Formula; Symmetry; Case; Theory; Remark; Result; lab value
Cd2CaS3; No. 12; on the lattice of CaMg2S3; r2SCAN; -; "S-wave velocity of the polycrystalline material 2.945 km/s; Debye temperature ΘD from the average sound velocity 365.2 K"; -
ZrHfFeLiO6; No. 146; -; HSEsol; -; largest local magnetic moment (spin contribution) 4.231 μB; -
BiSbSe4; No. 12; -; BEEF-vdW; -; electronic density of states near the Fermi level (within about 0.2 eV) 0.413 states/eV per atom; -
Ni2BaGe; No. 194; -; HSE06; -; electronic density of states near the Fermi level (within about 0.2 eV) 0.616 states/eV per atom; -
InGa3N3Sb; Cm; +2.4% biaxial strain in the (001) plane; AM05; doubtful; "electronic density of states near the Fermi level (within about 0.2 eV) 0.146 states/eV per atom; energy relative to the unstrained structure 5.268 meV per atom"; -
BiSb3P4Se4; No. 1; -; rVV10; doubtful; orientationally averaged effective hole mass (harmonic average) 0.582 m0; -
Cd2GeSe4; No. 39; -; HSE06; -; theoretical bandgap 0.5 eV; -
AgBiS2; P4mm; -; RPA@r²SCAN; -; formation enthalpy -0.3 eV per atom; AgBiS2 (phase not stated): formation enthalpy -0.3073 eV/atom (298 K, EMF)
paraelectric NbLiO3; No. 167; -; mBEEF; -; orientationally averaged effective hole mass (harmonic average) 1.828 m0; -
Ga3Al3Mn2; No. 35; -; PBEsol; -; "electronic density of states near the Fermi level (within about 0.2 eV) 0.375 states/eV per atom; spin polarisation in the vicinity of the Fermi level 28.59 %; largest local magnetic moment (spin contribution) 1.923 μB; energy per atom referenced to the C222 atomic arrangement 8.168 meV per atom"; -
Sc2NO; No. 166; -; r2SCAN; -; formation enthalpy -2.8 eV per atom; -
NiRbO6I; No. 149; at 6 GPa; HSE06; -; theoretical direct gap Eg,dir 3.354 eV; -